[ωB97M-V//ωB97X-D3(BJ)] gaseous FeCp(CO), name: carbonyl(cyclopentadienyl)iron: Fe 3d share of the orbital emptied by vertical ionization = 78 %, C 2p share of the orbital emptied by vertical ionization = 15 %, O 2p share of the orbital emptied by vertical ionization = 6 %, root-mean-square radius of the orbital emptied by vertical ionization = 1.3 Å
[ωB97M-V//ωB97X-D3(BJ)] gaseous Fe(CO)3, name: tricarbonyliron: Fe 3d share of the orbital emptied by vertical ionization = 84 %, C 2p share of the orbital emptied by vertical ionization = 8 %, O 2p share of the orbital emptied by vertical ionization = 7 %, root-mean-square radius of the orbital emptied by vertical ionization = 1.2 Å
[ωB97M-V//ωB97X-D3(BJ)] gaseous FeI2(CO)2, name: dicarbonyldiiodoiron (remark: a ground state's spin is unsure): Fe 3d share of the orbital emptied by vertical ionization = 89 %, C 2p share of the orbital emptied by vertical ionization = 5 %, root-mean-square radius of the orbital emptied by vertical ionization = 1.1 Å
[ωB97M-V//ωB97X-D3(BJ)] gaseous FeBr(CO)3, name: bromotricarbonyliron (remark: a ground state's spin is unsure): Fe 3d share of the orbital emptied by vertical ionization = 76 %, C 2p share of the orbital emptied by vertical ionization = 8 %, O 2p share of the orbital emptied by vertical ionization = 8 %, Br 4p share of the orbital emptied by vertical ionization = 7 %, root-mean-square radius of the orbital emptied by vertical ionization = 1.4 Å
[ωB97M-V//ωB97X-D3(BJ)] gaseous FeCl2(CO)4, name: tetracarbonyldichloroiron: Fe 3d share of the orbital emptied by vertical ionization = 75 %, Cl 3p share of the orbital emptied by vertical ionization = 22 %, root-mean-square radius of the orbital emptied by vertical ionization = 1.4 Å
[ωB97M-V//ωB97X-D3(BJ)] gaseous Fe(PF3)2, name: bis(trifluorophosphine)iron: Fe 3d share of the orbital emptied by vertical ionization = 83 %, P 3p share of the orbital emptied by vertical ionization = 9 %, root-mean-square radius of the orbital emptied by vertical ionization = 1.1 Å
[ωB97M-V//ωB97X-D3(BJ)] gaseous Fe(CO)2(NO), name: dicarbonyl(nitrosyl)iron (remark: spin-contaminated): Fe 3d share of the orbital emptied by vertical ionization = 59 %, C 2p share of the orbital emptied by vertical ionization = 20 %, O 2p share of the orbital emptied by vertical ionization = 13 %, root-mean-square radius of the orbital emptied by vertical ionization = 1.6 Å
[ωB97M-V//ωB97X-D3(BJ)] gaseous Fe(C2H4)(CO)3, name: tricarbonyl(ethylene)iron (remark: a ground state's spin is unsure): Fe 3d share of the orbital emptied by vertical ionization = 63 %, C 2p share of the orbital emptied by vertical ionization = 20 %, O 2p share of the orbital emptied by vertical ionization = 14 %, root-mean-square radius of the orbital emptied by vertical ionization = 1.5 Å
[ωB97M-V//ωB97X-D3(BJ)] gaseous Fe(C4H6)(CO)3, name: (butadiene)tricarbonyliron: Fe 3d share of the orbital emptied by vertical ionization = 59 %, C 2p share of the orbital emptied by vertical ionization = 27 %, O 2p share of the orbital emptied by vertical ionization = 8 %, root-mean-square radius of the orbital emptied by vertical ionization = 1.6 Å